Task: estimate the DD-PBE0 result for interstitial O in amorphous InGaZnO4 (cooled at 270 K/ps) (at a site where it rests at charge 0 as a peroxide ion, with O bonded to Ga at 1.84 Å, Zn at 2.01 Å, and O bonded to In at 2.13 Å) (remark: a learned potential made the glass; not checked against measurements, and a related check on crystals missed; a single hole may be bound too weakly; one site in one model; a lower form of another sort isn't counted).
Answer: transition level ε(−/2−) measured down from the CBM 1.95 eV and transition level ε(−/2−) measured from the VBM 1.34 eV